First-principles data

a SiF3I surface species on tetragonal MoSi2(110) with Mo and Si in the outermost layer was studied in optB88-vdW//rev-vdW-DF2 (remark: the same calculation in rev-vdW-DF2 missed its lab check on binding energies), where its harmonic free energy of adsorption at 10 Pa (200 °C) equals 0.39 eV, its harmonic free energy of adsorption at 10 Pa (300 °C) equals 0.63 eV and its harmonic free energy of adsorption at 10 Pa (400 °C) equals 0.87 eV.

Co(iPr-dad)2 adsorbed on Co/Si-terminated CoSi(100) (iPr-dad: 1,4-diisopropyl-1,4-diazabutadiene) was studied in optB88-vdW//rev-vdW-DF2 (remark: the same calculation in rev-vdW-DF2 missed its lab check on binding energies; an adsorbed state has a lower form, perhaps behind a barrier), where its harmonic free energy of adsorption at 10 Pa (200 °C) equals -0.46 eV, its harmonic free energy of adsorption at 10 Pa (300 °C) equals -0.08 eV and its harmonic free energy of adsorption at 10 Pa (400 °C) equals 0.30 eV.

Within r2SCAN+rVV10//rev-vdW-DF2, SiH(CH3)3 adsorbed on Cu(111) (remark: the same calculation in rev-vdW-DF2 missed its lab check on binding energies) is found to have a harmonic free energy of adsorption at 10 Pa (200 °C) of 0.41 eV, a harmonic free energy of adsorption at 10 Pa (300 °C) of 0.64 eV and a harmonic free energy of adsorption at 10 Pa (400 °C) of 0.85 eV.

Within rev-vdW-DF2, adsorbed Al(CH2CHCH2)I2 on Al/Ir-terminated IrAl(110) (remark: this method missed its lab check on binding energies) is found to have a harmonic free energy of adsorption at 10 Pa (200 °C) of -2.16 eV, a harmonic free energy of adsorption at 10 Pa (300 °C) of -1.84 eV and a harmonic free energy of adsorption at 10 Pa (400 °C) of -1.53 eV.

SiH3Cl adsorbed on Si-terminated tetragonal WSi2(112) was studied in rev-vdW-DF2 (remark: this method missed its lab check on binding energies), where its harmonic free energy of adsorption at 10 Pa (200 °C) equals 0.74 eV, its harmonic free energy of adsorption at 10 Pa (300 °C) equals 0.95 eV and its harmonic free energy of adsorption at 10 Pa (400 °C) equals 1.16 eV.

CoCp2 adsorbed on Co(0001) was studied in r2SCAN+rVV10//rev-vdW-DF2 (remark: the same calculation in rev-vdW-DF2 missed its lab check on binding energies), where its harmonic free energy of adsorption at 10 Pa (200 °C) equals 0.06 eV, its harmonic free energy of adsorption at 10 Pa (300 °C) equals 0.33 eV and its harmonic free energy of adsorption at 10 Pa (400 °C) equals 0.60 eV.

adsorbed SiH3I on Si-terminated NbSi2(10-12) was studied in rev-vdW-DF2 (remark: this method missed its lab check on binding energies; some starts fell apart, so it may be short-lived), where its harmonic free energy of adsorption at 10 Pa (200 °C) equals 0.65 eV, its harmonic free energy of adsorption at 10 Pa (300 °C) equals 0.88 eV and its harmonic free energy of adsorption at 10 Pa (400 °C) equals 1.10 eV.

Within rev-vdW-DF2, adsorbed CH2NCCH on Al/Co-terminated CoAl(110) (remark: this method missed its lab check on binding energies) is found to have a harmonic free energy of adsorption at 10 Pa (200 °C) of -1.96 eV, a harmonic free energy of adsorption at 10 Pa (300 °C) of -1.66 eV and a harmonic free energy of adsorption at 10 Pa (400 °C) of -1.36 eV.

CH3CH2CH3 adsorbed on Ni/Si-terminated NiSi(010) (axes b < a < c) was studied in r2SCAN+rVV10//rev-vdW-DF2 (remark: the same calculation in rev-vdW-DF2 missed its lab check on binding energies), where its harmonic free energy of adsorption at 10 Pa (200 °C) equals 0.71 eV, its harmonic free energy of adsorption at 10 Pa (300 °C) equals 0.93 eV and its harmonic free energy of adsorption at 10 Pa (400 °C) equals 1.14 eV.

Within optB88-vdW//rev-vdW-DF2, AlH(CH3)F/γ-TiAl(110) (Al-terminated) (remark: the same calculation in rev-vdW-DF2 missed its lab check on binding energies) is found to have a harmonic free energy of adsorption at 10 Pa (200 °C) of -0.49 eV, a harmonic free energy of adsorption at 10 Pa (300 °C) of -0.22 eV and a harmonic free energy of adsorption at 10 Pa (400 °C) of 0.04 eV.

HCN on the Al-terminated (001) surface of θ-phase CuAl2 was studied in rev-vdW-DF2 (remark: this method missed its lab check on binding energies; the surface itself rearranges), where its harmonic free energy of adsorption at 10 Pa (200 °C) equals -0.45 eV, its harmonic free energy of adsorption at 10 Pa (300 °C) equals -0.19 eV and its harmonic free energy of adsorption at 10 Pa (400 °C) equals 0.07 eV.

adsorbed N2 on Al-terminated Al3Ti(110) was studied in r2SCAN+rVV10//rev-vdW-DF2 (remark: the same calculation in rev-vdW-DF2 missed its lab check on binding energies), where its harmonic free energy of adsorption at 10 Pa (200 °C) equals 0.52 eV, its harmonic free energy of adsorption at 10 Pa (300 °C) equals 0.78 eV and its harmonic free energy of adsorption at 10 Pa (400 °C) equals 1.03 eV.

C2H6 adsorbed on the Mo(111) surface was studied in optB88-vdW//rev-vdW-DF2 (remark: the same calculation in rev-vdW-DF2 missed its lab check on binding energies), where its harmonic free energy of adsorption at 10 Pa (200 °C) equals 0.67 eV, its harmonic free energy of adsorption at 10 Pa (300 °C) equals 0.86 eV and its harmonic free energy of adsorption at 10 Pa (400 °C) equals 1.06 eV.

C2H4 adsorbed on the Rh(111) surface was studied in RPBE//rev-vdW-DF2 (remark: the same calculation in rev-vdW-DF2 missed its lab check on binding energies), where its harmonic free energy of adsorption at 10 Pa (200 °C) equals 0.66 eV, its harmonic free energy of adsorption at 10 Pa (300 °C) equals 0.89 eV and its harmonic free energy of adsorption at 10 Pa (400 °C) equals 1.12 eV.

Within RPBE//rev-vdW-DF2, HCN adsorbate on the silicon-terminated (111) face of TiSi2 in the C54 structure (remark: the same calculation in rev-vdW-DF2 missed its lab check on binding energies) is found to have a harmonic free energy of adsorption at 10 Pa (200 °C) of 0.54 eV, a harmonic free energy of adsorption at 10 Pa (300 °C) of 0.80 eV and a harmonic free energy of adsorption at 10 Pa (400 °C) of 1.06 eV.

Within r2SCAN+rVV10//rev-vdW-DF2, HCN adsorbed on Mo/N-terminated β-Mo2N(001) (remark: the same calculation in rev-vdW-DF2 missed its lab check on binding energies) is found to have a harmonic free energy of adsorption at 10 Pa (200 °C) of -1.35 eV, a harmonic free energy of adsorption at 10 Pa (300 °C) of -1.10 eV and a harmonic free energy of adsorption at 10 Pa (400 °C) of -0.84 eV.

CH3CH(CH3)CH2CH(CH3)CH3 adsorbed on Ru(0001) was studied in optB88-vdW//rev-vdW-DF2 (remark: the same calculation in rev-vdW-DF2 missed its lab check on binding energies), where its harmonic free energy of adsorption at 10 Pa (200 °C) equals 0.27 eV, its harmonic free energy of adsorption at 10 Pa (300 °C) equals 0.52 eV and its harmonic free energy of adsorption at 10 Pa (400 °C) equals 0.77 eV.

Within r2SCAN+rVV10//rev-vdW-DF2, CO2 adsorbed on Si-terminated ZrSi2(021) (axes c < a < b) (remark: the same calculation in rev-vdW-DF2 missed its lab check on binding energies) is found to have a harmonic free energy of adsorption at 10 Pa (200 °C) of 0.40 eV, a harmonic free energy of adsorption at 10 Pa (300 °C) of 0.65 eV and a harmonic free energy of adsorption at 10 Pa (400 °C) of 0.90 eV.

Within r2SCAN+rVV10//rev-vdW-DF2, adsorbed Al(CH3)2Cl on Al/Ni-terminated NiAl(110) (remark: the same calculation in rev-vdW-DF2 missed its lab check on binding energies) is found to have a harmonic free energy of adsorption at 10 Pa (200 °C) of 0.04 eV, a harmonic free energy of adsorption at 10 Pa (300 °C) of 0.31 eV and a harmonic free energy of adsorption at 10 Pa (400 °C) of 0.57 eV.

Within RPBE//rev-vdW-DF2, adsorbed CH2NH on Al/Sc-terminated Al3Sc(111) (remark: the same calculation in rev-vdW-DF2 missed its lab check on binding energies) is found to have a harmonic free energy of adsorption at 10 Pa (200 °C) of 0.00 eV, a harmonic free energy of adsorption at 10 Pa (300 °C) of 0.27 eV and a harmonic free energy of adsorption at 10 Pa (400 °C) of 0.53 eV.

AlH2(N(CH3)2) adsorbed on Al/Rh-terminated RhAl(110) was studied in optB88-vdW//rev-vdW-DF2 (remark: the same calculation in rev-vdW-DF2 missed its lab check on binding energies), where its harmonic free energy of adsorption at 10 Pa (200 °C) equals -1.82 eV, its harmonic free energy of adsorption at 10 Pa (300 °C) equals -1.58 eV and its harmonic free energy of adsorption at 10 Pa (400 °C) equals -1.34 eV.

Within r2SCAN+rVV10//rev-vdW-DF2, NHNH adsorbed on the W(110) surface (remark: the same calculation in rev-vdW-DF2 missed its lab check on binding energies) is found to have a harmonic free energy of adsorption at 10 Pa (200 °C) of -2.93 eV, a harmonic free energy of adsorption at 10 Pa (300 °C) of -2.66 eV and a harmonic free energy of adsorption at 10 Pa (400 °C) of -2.40 eV.

Within rev-vdW-DF2, cyclo[C(CH2)CHCHCHCH] adsorbed on Sc/Si-terminated ScSi(010) (axes c < a < b) (remark: this method missed its lab check on binding energies) is found to have a harmonic free energy of adsorption at 10 Pa (200 °C) of -1.81 eV, a harmonic free energy of adsorption at 10 Pa (300 °C) of -1.54 eV and a harmonic free energy of adsorption at 10 Pa (400 °C) of -1.27 eV.

CH3CH2CH3 adsorbed at the (011) face of IrSi with Si termination (axis convention b < a < c) was studied in optB88-vdW//rev-vdW-DF2 (remark: the same calculation in rev-vdW-DF2 missed its lab check on binding energies), where its harmonic free energy of adsorption at 10 Pa (200 °C) equals 0.64 eV, its harmonic free energy of adsorption at 10 Pa (300 °C) equals 0.86 eV and its harmonic free energy of adsorption at 10 Pa (400 °C) equals 1.06 eV.

NH3 adsorbed on Si-terminated NiSi2(111) was studied in rev-vdW-DF2 (remark: this method missed its lab check on binding energies), where its harmonic free energy of adsorption at 10 Pa (200 °C) equals 0.36 eV, its harmonic free energy of adsorption at 10 Pa (300 °C) equals 0.57 eV and its harmonic free energy of adsorption at 10 Pa (400 °C) equals 0.79 eV.

HI adsorbed on Si-terminated HfSi(210) (axes b < c < a) was studied in RPBE//rev-vdW-DF2 (remark: the same calculation in rev-vdW-DF2 missed its lab check on binding energies), where its harmonic free energy of adsorption at 10 Pa (200 °C) equals 0.82 eV, its harmonic free energy of adsorption at 10 Pa (300 °C) equals 1.03 eV and its harmonic free energy of adsorption at 10 Pa (400 °C) equals 1.25 eV.

TiN(100) slab, N/Ti-terminated, with adsorbed atomic Br was studied in r2SCAN+rVV10//rev-vdW-DF2 (remark: the same calculation in rev-vdW-DF2 missed its lab check on binding energies), where its harmonic free energy of adsorption at 10 Pa (200 °C) equals -2.79 eV, its harmonic free energy of adsorption at 10 Pa (300 °C) equals -2.60 eV and its harmonic free energy of adsorption at 10 Pa (400 °C) equals -2.40 eV.

Within optB88-vdW//rev-vdW-DF2, AlI3 adsorbed on Al-terminated Al3Ta(110) (remark: the same calculation in rev-vdW-DF2 missed its lab check on binding energies) is found to have a harmonic free energy of adsorption at 10 Pa (200 °C) of -1.26 eV, a harmonic free energy of adsorption at 10 Pa (300 °C) of -0.99 eV and a harmonic free energy of adsorption at 10 Pa (400 °C) of -0.73 eV.

adsorbed CO on Si-terminated Mo3Si(110) was studied in rev-vdW-DF2 (remark: this method missed its lab check on binding energies), where its harmonic free energy of adsorption at 10 Pa (200 °C) equals -0.53 eV, its harmonic free energy of adsorption at 10 Pa (300 °C) equals -0.30 eV and its harmonic free energy of adsorption at 10 Pa (400 °C) equals -0.07 eV.

Within optB88-vdW//rev-vdW-DF2, C2H2 adsorbed on Si/Ti-terminated Ti5Si3(0001) (remark: the same calculation in rev-vdW-DF2 missed its lab check on binding energies; the program warned about an electronic state) is found to have a harmonic free energy of adsorption at 10 Pa (200 °C) of -2.96 eV, a harmonic free energy of adsorption at 10 Pa (300 °C) of -2.70 eV and a harmonic free energy of adsorption at 10 Pa (400 °C) of -2.44 eV.

CF2O adsorbed on the Ir(111) surface was studied in r2SCAN+rVV10//rev-vdW-DF2 (remark: the same calculation in rev-vdW-DF2 missed its lab check on binding energies), where its harmonic free energy of adsorption at 10 Pa (200 °C) equals 0.53 eV, its harmonic free energy of adsorption at 10 Pa (300 °C) equals 0.80 eV and its harmonic free energy of adsorption at 10 Pa (400 °C) equals 1.06 eV.

Within r2SCAN+rVV10//rev-vdW-DF2, HCl adsorbed on Si-terminated Mo5Si3(110) (remark: the same calculation in rev-vdW-DF2 missed its lab check on binding energies) is found to have a harmonic free energy of adsorption at 10 Pa (200 °C) of 0.71 eV, a harmonic free energy of adsorption at 10 Pa (300 °C) of 0.90 eV and a harmonic free energy of adsorption at 10 Pa (400 °C) of 1.09 eV.